Simulation summary

r²SCAN on HSE06 geometries gives the C<sub>O</sub>–H<sub>i</sub> center in cubic In<sub>2</sub>O<sub>3</sub> (charge 0, spin 1/2, about C1 symmetry, nucleus: In with 5 O at 2.14 to 2.26 Å and 1 C at 2.20 Å, 2.2 Å from the atom with the most spin) (remark: this charge is never the stable one) a ¹¹⁵In nuclear quadrupole coupling constant of -273 MHz and a net spin within the atom's Voronoi cell of 0.011 electrons.
LAK on r²SCAN geometries predicts that an O atom (bonded to 4 Zn at 1.92 to 2.04 Å) in amorphous InZnO_x (In/Zn = 1/2) (no defects, quench #6) (remark: such values missed their lab check; a learned potential made the glass) has a C_Q (e²qQ/h) of ¹⁷O of 4.41 MHz.
HSE06 hybrid DFT gives the As<sub>N</sub>–Ca<sub>Ga</sub> center in wurtzite GaN (minimum-energy configuration at every charge state) (remark: not checked against measurements) a formation energy change ΔE<sub>form</sub> of the defect in charge state 0 for a -1.5% hydrostatic change in cell volume of 504 meV, a formation energy change ΔE<sub>form</sub> of the defect in charge state 0 for a +1.5% hydrostatic change in cell volume of -493 meV, a formation enthalpy change of the defect in charge state 0 with -2% equibiaxial strain in the (001) plane of 1411 meV, a formation enthalpy change of the defect in charge state 0 with +2% equibiaxial strain in the (001) plane of -1347 meV, an E<sub>form</sub>(ε = -1%) − E<sub>form</sub>(ε = 0), uniaxial σ ∥ [100], q = 0, lowest-energy orientation of 231 meV and an E<sub>form</sub>(ε = +1%) − E<sub>form</sub>(ε = 0), uniaxial σ ∥ [100], q = 0, lowest-energy orientation of -238 meV.
HSE06-D3(BJ)//r²SCAN+rVV10 predicts that the reaction O-H* + Zr(NMe2)4 → O-Zr(NMe2)3* + HNMe2 (first ligand exchange) on hydroxylated β-Ga2O3(010), with 5.8 terminal OH and 5.8 bridging OH per nm² (1.37 nm² cell) (remark: not checked against measurements; a surface atom is also pulled from its site; other bonds change too) has a reaction energy ΔE, separated reactants → separated products of -1.71 eV and a ΔE<sub>des</sub> of the gaseous product of 0.86 eV.
ωB97M-V/SMD//B3LYP-D4 gives the first transition state (TS1) along the pathway by which HF breaks the Si–N bond of SiF<sub>3</sub>-N(CH<sub>3</sub>)SiH<sub>3</sub> (a cluster representing SiCN) in water (3 further explicit waters, etchant at 1 mol/L, associative path; at this point: Si-F forms and H transfer) a Si-N Wiberg bond order (bond to the leaving group) of 0.82, a central Si atomic charge (IAO) of 2.03 e, an intrinsic atomic orbital (IAO) charge of the departing nitrogen of -1.04 e and a forming-bond Si–F Wiberg index of 0.13.
DFT (PBEsol) gives polar orthorhombic (Pca21) ZrO2 with N on 3.12% of the anion sites and compensating vacancies on 1.56% of the O sites ((111) film at -2% biaxial strain, Zr32O61N2 cell, uniform polarization reversal with the polar and spacer layers swapping roles) (remark: not checked against measurements) a ferroelectric switching barrier of 51.0 meV per formula unit, a relative energy of the reversed state (initial state = 0, dopants not redistributed) of 43.6 meV per formula unit and a P<sub>s</sub> along c (ΔP/2) of 54.1 μC cm⁻².
r²SCAN ΔSCF on HSE06 geometries predicts that a Zr atom (bonded to 6 O at 2.05 to 2.38 Å; 2.1 Å from the defect's centre; 4.9 Å into the amorphous Hf0.5Zr0.5O2 from the other interface) at an O vacancy (charge -2; 5.6 Å into the amorphous Hf0.5Zr0.5O2 from the interface) in a stack of amorphous Hf<sub>0.5</sub>Zr<sub>0.5</sub>O<sub>2</sub>/amorphous SiO<sub>2</sub> heterostructure (remark: atoms' shifts narrowly missed their lab check; one small model of the interface; includes a wider rearrangement of the stack) has a Zr 3d BE shift (reference: mean peak position inside the amorphous Hf<sub>0.5</sub>Zr<sub>0.5</sub>O<sub>2</sub>, defect absent) of -2.18 eV.
rev-vdW-DF2 predicts that the O adatom on Rh(111) (O adlayer at 14.2 at./nm² (8 at./cell), energetically preferred site of the most weakly held atom, rest of the layer still on the surface) has a height of O relative to the top atomic plane of the clean surface of 1.30 angstrom, an O–Rh nearest-neighbour distance of 1.96 angstrom, a distance from O to its nearest O neighbor in the adlayer of 2.74 angstrom and a Bader net atomic charge Q(O) of -0.63 e.
PBEsol ΔSCF on r²SCAN+rVV10 geometries gives a surface Ru atom (bonded to 4 H and 9 Ru, and to Si of the adsorbate; 0.3 Å above the adsorbate-free surface's top heavy atom; one of 2 alike) beside intact adsorbed SiH2(NHtBu)2 on Ru(0001), with a full layer of H in fcc hollows (coverage 0.63 per nm²) (remark: its lab check passed, but had no case like this; at best metastable, as a reacted form is lower) a Ru 3d5/2 binding energy (referenced to the Fermi level, calibrated to one measured line) of 279.90 eV and a Ru 3d5/2 binding energy shift relative to the substrate peak of -0.09 eV.
r²SCAN on r²SCAN+rVV10 geometries gives a C atom (bonded to H, 2 C and Ru; one of 4 alike) of intact adsorbed (benzene)(1,3-cyclohexadiene)ruthenium on bare RuAl (110) substrate (coverage 1.00 × 10¹⁴ cm⁻²) (remark: partly dissociated, with a bond stretched by over 18%; at best metastable, as a reacted form is lower) a ground-state QTAIM charge of C of -0.21 e and a spread of the C 1s initial-state shifts across like atoms (highest minus lowest) of 0.45 eV.
r²SCAN+rVV10 gives a Si dangling bond (backed by three C) near the interface of nitrided SiO2 on the polar faces of 4H-SiC (0.7 Å into the 4H-SiC from interface 1, the Si face, (0001), of 4H-SiC against nitrided SiO2, total charge 0, reaction: Si-H + NH3 → Si-NH2 + H2) (remark: one path at one site in one model; an end point may not be fully relaxed; not checked against measurements) an E<sub>rel</sub> of the initial state (ref. charge-neutral passivated site alone and free NH<sub>3</sub>) of 0.61 eV, an energy of the transition state with respect to a lone neutral passivated site and a free NH<sub>3</sub> molecule of 1.15 eV and a product-state energy referenced to the isolated neutral passivated defect and gaseous NH<sub>3</sub> of 0.96 eV.
PBEsol on r²SCAN geometries gives Ir migration by the vacancy mechanism in OsAl [Pm-3m] (on Os's site, paired with a vacancy of Os) (remark: not checked against measurements; an upper bound; activation energies built on it missed their lab check) a barrier to long-range 3D migration of 3.11 eV and a peak energy of the highest impurity–vacancy exchange step, measured from the most strongly bound impurity–vacancy pair of 3.03 eV.
rev-vdW-DF2 gives Si/Ti-terminated Ti<sub>5</sub>Si<sub>3</sub>(0001) with adsorbed CH<sub>3</sub>CHC (remark: the program warned about an electronic state) a net atoms-in-molecules (AIM) charge of the adsorbate of -1.50 e, a work-function difference between the surface with and without the adsorbate, one adsorbate per 1.44 nm² of -0.30 eV and a maximum harmonic vibrational wavenumber of the adsorbate of 3032 cm^-1.
PBEsol on HSE06 geometries predicts that substitutional vanadium on the Sn site in rutile SnO<sub>2</sub> [No. 136] (charge 0, spin 1/2, about D2h symmetry, nucleus: O with 3 Sn at 2.05 to 2.07 Å, 3.8 Å from the atom with the most spin, mean of 4 alike) has an isotropic ¹⁷O hyperfine constant A<sub>iso</sub> of -16.7 MHz, an axial component of the ¹⁷O hyperfine tensor, (A∥ − A<sub>iso</sub>)/2 of -0.33 MHz, an eQV_zz/h at the ¹⁷O nucleus of 6.51 MHz and a net spin within the atom's Voronoi cell of 0.004 electrons.
HSE06 hybrid DFT predicts that the Sc<sub>Al</sub>–N<sub>i</sub> center in 2H-AlN (Q = 0, S = 1/2, point group ~Cs) has a sum of Al atomic spin populations of 0.08 electrons, a sum of N atomic spin populations of 0.93 electrons and a sum of Sc atomic spin populations of -0.01 electrons.
HSE06 ΔSCF gives an Al atom (bonded to 3 O at 1.86 to 1.90 Å and 1 Zr at 3.03 Å; 1.7 Å from the defect's centre; 1.7 Å into the amorphous Al2O3 from the interface) at an O vacancy (charge -1; spin moment 1 μB; 0.1 Å into the amorphous Al2O3 from the interface) in a stack of amorphous ZrO<sub>2</sub>/amorphous Al<sub>2</sub>O<sub>3</sub> heterostructure (remark: atoms' shifts narrowly missed their lab check; one small model of the interface; the mean of any spin-split line; the frozen core made Al's shifts 12% off in test molecules) an Al 2p BE shift (reference: mean peak position inside the amorphous Al<sub>2</sub>O<sub>3</sub>, defect absent) of -1.47 eV.
HSE06 + one-dimensional multiphonon theory predicts that the S<sub>As</sub>–H<sub>i</sub> center in cubic GaAs (net magnetization 0 μB (q = +2), 1 μB (q = +1), metastable geometry for q = +2) (remark: one charge is never the lowest (negative U); the pair isn't bound at some charges; depends on where the coupling is taken; such values missed their lab check badly, and real capture can be far faster) has a direct MPE hole capture cross section at 300 K (initial charge +1) of 9.1e-17 cm², a direct MPE hole capture cross section at 150 K (initial charge +1) of 3.6e-17 cm², a direct MPE hole capture cross section at 450 K (initial charge +1) of 1.2e-16 cm², a C<sub>p</sub> (300 K, direct multiphonon capture, defect charge q = +1 before capture) of 1.4e-09 cm³/s and a thermal activation energy of σ<sub>p</sub> near 300 K, hole capture by the defect in charge state +1 of 0.02 eV.
RPBE//r²SCAN+rVV10 gives the etch step (*N)SiF3 + HF(g) → *NH + SiF4(g) (HF breaking the last Si-N back bond; once the site has reacted with 2 HF) on amorphous Si<sub>3</sub>N<sub>4</sub> with NH<sub>2</sub> and NH surface densities of 4.3 and 4.3 nm⁻² (Si site with initial Si-F bond lengths of 1.58, 1.58 and 1.58 Å and Si-N of 1.67 Å, cleavage of the 1.67 Å bond, 1.16 nm² surface cell) (remark: r2SCAN+rVV10 missed its lab check on barriers; a higher saddle may lie on the way; its edge-sharing tetrahedra may be unusually reactive; one patch of a glass that a learned potential made; one site of one small amorphous model; the surface is metastable, as it has a lower form) an E<sub>a</sub> (from the adsorbed state) of 1.40 eV, a relative TS energy (separated reactants = 0) of 0.92 eV and an E<sub>a</sub>,rev (from adsorbed products) of 1.25 eV.
DFT (PBEsol) gives the band of the O-H stretch of OH bonded to two Hf (2 modes per cell) at the reacting site before the step O-H* + RuCp2 → O-Ru(C5H5)* + CpH on hydroxylated m-HfO<sub>2</sub>(-111) with 2.3 terminal and 2.3 bridging OH groups per nm² (cell area 1.3 nm²) (remark: not checked against measurements) an IR intensity per cell from the dynamic dipole normal to the surface of 11 km/mol.
HSE06 on r²SCAN+rVV10 geometries gives a parallel bilayer of GaSe in AbbA BccB stacking (under a vertical pressure of 4 GPa, sites lettered from the bottom, anions in capitals) (remark: not checked against measurements) a difference in mean electrostatic potential at the atomic sites (upper layer minus lower) of -40.5 mV.
DFT-LDA gives zinc blende Al0.67Sc0.33N with Zn on 8.33% of the cation sites and Ti on 8.33% of the cation sites (stress-free, one quasi-random Al24Sc16Ti4Zn4N48 cell) (remark: not checked against measurements) an a-axis lattice constant of 4.525 angstrom.
HISS gives a P<sub>O</sub> center in B4 ZnO (net magnetization 1 μB (q = +4), 0 μB (q = +3)) (remark: it has rearranged away from the named sites; one charge is never the lowest (negative U); the same atoms are lower as another defect; an unsure charge correction; such values missed their lab check) an energy released on relaxing charge state +4 from the equilibrium geometry of charge state +3 to its own of 1.23 eV and an energy released on relaxing charge state +3 from the equilibrium geometry of charge state +4 to its own of 1.27 eV.
rev-vdW-DF2//r²SCAN+rVV10 gives the reaction S-H* + Ti(NMe2)4 → S-Ti(NMe2)3* + HNMe2 (first ligand exchange) on zinc-blende ZnS(110) with 1 ML H<sub>2</sub>S relative to surface Zn, 1/3 ML of it dissociated into SH and H (1.22 nm² surface cell) (remark: not checked against measurements; the reference surface relaxed to a lower form) an adsorption energy prior to reaction, negative for binding of -0.59 eV, a reaction energy ΔE, separated reactants → separated products of -0.99 eV, a reaction energy from separated reactants to adsorbed products, before desorption of -1.69 eV and a ΔE<sub>des</sub> of the gaseous product of 0.70 eV.
DD-RSH-CAM gives Ti on Si's site in diamond cubic Si [Fd-3m] (remark: this method missed its lab check) an upper limit of the stable charge-state range of 0.00 e and a lowest thermodynamically stable charge state of -1 e.